Simulation summary

formula; space group; method; length of lattice vector a [Å]; length of lattice vector b [Å]; cell length c [Å]
monoclinic Cd2Pb4S3Se3; C2/m; PBEsol; 7.205; 12.36; 7.208